First-principles data

formula & space group & case & method & remark & log₁₀(N$_{vac}$/N$_{host}$) for a trapped Br fraction of 0.5 at T = 100 °C & log₁₀(N$_{vac}$/N$_{host}$) for a trapped Br fraction of 0.5 at T = 400 °C & log₁₀(N$_{vac}$/N$_{host}$) for a trapped Br fraction of 0.5 at T = 800 °C \\
\hline
copper dialuminide (CuAl$_2$) & I4/mcm & Br bound to the Al vacancy & r2SCAN+rVV10 on rescaled r2SCAN geometries & not checked against measurements; the small cell strains the interstitial, raising its energy & -29.6 & -16.9 & -11.0 \\